Simulation summary

Task: estimate the hybrid DFT (HSE06) result for a neutral H interstitial defect (H_i) in Nb4VN5 [#187] (40-site supercell, all Δμ = 0 relative to the elemental phases) (remark: doubtful: it includes the strain energy of another functional's geometry).
Answer: defect formation energy 0.83 eV

Task: estimate the hybrid DFT (HSE06) result for an Ag-on-Ir substitution (AgIr) in IrRhCoAl3 [#99] (1 out of 4) (remark: doubtful).
Answer: ΔE_sub 2.59 eV

Q: What does v2-sregTM give for SrCrNiP2 [I-4m2]?
A: The DOS within ~0.4 eV of E_F is 0.649 states/eV per atom.

Q: What does DFT (r2SCAN) give for Te substituting for Se in La5CSe4 [I4] (1 in 12)?
A: The DOS within ~0.4 eV of E_F is 0.466 states/eV per atom.

Q: What does DFT (r2SCAN) give for a neutral Cu vacancy defect (VCu) in LaCu2Ga3 [#191] (supercell of 36 atoms)?
A: The DOS within ~0.4 eV of E_F is 0.318 states/eV per atom.

Q: What does hybrid DFT (HSE06) give for Mg3TiRh4 [#166]?
A: The DOS within ~0.4 eV of E_F is 0.306 states/eV per atom.

Q: What does PET-OMat-S (machine-learned potential) give for Mo3WCo2Ni8Cu2 [#139]?
A: The ΔH_f is 0.17 eV per atom.

Task: estimate the DFT (r2SCAN) result for Ir4SbAs3Te4 [#1] (remark: doubtful: two programs disagree under PBEsol).
Answer: ΔH_f -0.50 eV per atom

Task: estimate the BEEF-vdW result for a (100)-oriented HfCoSi surface [#129] (d_slab = 5.5 Å).
Answer: DOS within ~0.2 eV of E_F 1.016 states/eV per atom

Q: What does r2SCAN+D3(BJ)-ATM give for a Hg-on-Al substitution (HgAl) in Ga2AlAsSe3 [#8] (1 out of 6)?
A: The ΔE_sub is 2.15 eV.

Q: What does r2SCAN+D4 give for a (100)-oriented InBi3Te4 surface [#139] (d_slab = 9.6 Å)?
A: The surface energy is 0.29 J/m^2.

Q: What does DFT (PBEsol) give for V18Cu2NiP3 [#143]?
A: The DOS within ~0.4 eV of E_F is 1.125 states/eV per atom and the excess enthalpy over a mechanical mixture of P3 V6NiP and P3 V6CuP is 0.730 meV/atom.

Q: What does DFT (r2SCAN) give for a neutral Rh vacancy (site 1 of 5) in ScZr3Rh12 [P4/mmm] (32-atom cell)?
A: The average outward displacement of the defect's nearest neighbors is -0.019 angstrom and the displacement d_max of the most displaced host atom is 0.034 angstrom.

Task: estimate the rMS-RPBEl result for CoCrAs2 [#31].
Answer: magnetic moment 0.82 Bohr magnetons per atom

Task: estimate the DFT (r2SCAN) result for Al6SO2Se6 [#44].
Answer: electron effective mass 0.30 m_0

Task: estimate the r2SCAN+rVV10 result for a Rb-on-Ba substitution (RbBa) (site 1 of 2) in Ba2WO5 [#62] (1 out of 8).
Answer: M_tot per cell 1 Bohr magnetons and largest local magnetic moment (spin contribution) 0.241 Bohr magnetons

Q: What does DFT (r2SCAN) give for neutral S on the Al site (SAl) in Zr3AlS [#63] (30-site supercell, all Δμ = 0 relative to the elemental phases)?
A: The defect formation energy is -1.66 eV.

Q: What does DFT (LDA) give for the (110) surface of LaYPdCu [F-43m] (10.0 Å film) (remark: doubtful: it includes the strain energy of another functional's geometry)?
A: The surface energy is 0.96 J/m^2.

Task: estimate the hybrid DFT (HSE06) result for Y6P2Sb3As [#8].
Answer: ΔH_f -1.59 eV per atom

Q: What does AM05 give for a neutral H interstitial defect (H_i) in TaCo6Al [#187] (24-site supercell, all Δμ = 0 relative to the elemental phases) (remark: doubtful: it includes the strain energy of another functional's geometry)?
A: The defect formation energy is -0.42 eV.

Task: estimate the DFT (r2SCAN) result for Dy2CuGa [#123] (remark: not the ground state).
Answer: cell volume per atom 21.8 Å³/atom

Task: estimate the SevenNet-0 (machine-learned potential) result for CaAgCu3Ni [#8].
Answer: bulk modulus 98 GPa

Q: What does hybrid DFT (HSE06) give for a Fe-on-Mn substitution (FeMn) in TiMo2Mn [#216] (1 out of 8)?
A: The ΔE_sub is -0.71 eV.

Task: estimate the hybrid DFT (HSE06) result for a vanadium-on-Nb substitution in TaNbC [#156] (with 11.1% vanadium).
Answer: DOS within ~0.4 eV of E_F 0.199 states/eV per atom

Q: What does BEEF-vdW give for a neutral W vacancy (next to 4 Ta and 4 W) in TaW2Mo [Pmmm] (32-atom cell)?
A: The DOS within ~0.4 eV of E_F is 0.591 states/eV per atom.

Task: estimate the DFT (PBEsol) result for a Hg-on-Al substitution (HgAl) in H6AlO4I [#15] (1 out of 4).
Answer: ΔE_sub 8.79 eV

Q: What does DFT (r2SCAN) give for Y5N [#166]?
A: The cell volume per atom is 26.9 Å³/atom.

Task: estimate the DFT (PBEsol) result for Ni3Au2CuSn6 [#164].
Answer: bulk modulus 112 GPa

Task: estimate the r2SCAN+D4 result for Bi substituting for As in InAsS3 [Pnma] (1 in 8).
Answer: ΔE_sub -1.02 eV

Q: What does MS1 give for a (001)-oriented Ta2Pd surface [#129] (d_slab = 9.3 Å) (remark: doubtful: it includes the strain energy of another functional's geometry)?
A: The surface energy is 3.43 J/m^2.

Task: estimate the hybrid DFT (HSE06) result for a neutral Zn vacancy in ZnGa2O4 [Imma] (28-atom cell) (remark: doubtful: the run may have ended in a false, metastable or unconverged electronic or spin state).
Answer: theoretical largest spacing between adjacent energy levels near the Fermi level 2.055 eV, theoretical HOMO-LUMO gap 0.000 eV and largest local magnetic moment (spin contribution) 0.333 Bohr magnetons

Q: What does r2SCAN+rVV10 give for the (110) surface of CrMnAl2 [P4mm] (6.1 Å film)?
A: The vacuum work function is 4.67 eV.